Calculated properties

## scheelite-type sodium perrhenate, nitrogen substituting for oxygen, 12.5% N
WC results
theoretical widest band gap in the vicinity of the Fermi level: 2.186 eV
theoretical gap between the highest occupied and lowest unoccupied levels: 0.217 eV

## ordered Sc$_{0.5}$Al$_{0.5}$N (110) (P4/mmm), 19.3 Å film
r2SCAN results
E$_{vac}$ − E$_{CBM}$: 2.3 eV

## Zr$_{3}$GeO$_{8}$ (I-42m), yttrium substituting for zirconium (8-fold site), 1 in 6
r²SCANh results
remark: doubtful
net μ$_{spin}$ per cell: 0.250 Bohr magnetons
maximum local spin moment: 0.035 Bohr magnetons

## silver selenide (010) (Cmcm), 11.6 Å film
PBE results
E$_{vac}$ − E$_{CBM}$: 4.2 eV

## K$_{6}$Cl$_{5}$Br (110) (P2/m), 3.9 Å film
HSE06 results
E$_{vac}$ − E$_{CBM}$: 1.6 eV

## Mn2Nb2O7 (C2/m)
MACE-MPA-0 (machine-learned potential) results
remark: not the ground state
Debye temperature from elastic constants: 341.2 K

## MoWGe$_{2}$Si$_{2}$ (Cmmm)
PET-OMAD-S (machine-learned potential) results
K$_{0}$: 195 GPa

## silicon, substitutional aluminum, 1.85% Al
PBE results
remark: doubtful
net μ$_{spin}$ per cell: 0.175 Bohr magnetons
maximum local spin moment: 0.006 Bohr magnetons

## silver sulphide (Cmcm)
PBEsol results
cell length a: 4.665 Å
lattice constant b: 6.922 Å
c-axis lattice parameter: 7.177 Å
calculated density: 7.102 g/cm^3
avg. NN distance r$_{NN}$: 2.422 Å
minimum nearest-neighbour distance: 2.396 Å
experiment: Ag2S (α, monoclinic, P21/c): density 7.3 g/cm³

## NaSnP (P63mc)
LDA results
E$_{form}$: -0.3 eV per atom

## AuBe (P213), (001) surface, 7.0 Å film
PBE results
DOS near E$_{F}$ (about ±0.2 eV): 0.250 states/eV per atom

## ordered TaSe$_{1.5}$Te$_{0.5}$ (P3m1), bismuth substituting for selenium (site 2 of 6), 1 in 18
PET-MAD-S 1.6 (machine-learned potential) results
remark: doubtful: it includes the strain energy of another functional's geometry
substitution energy: 2.0 eV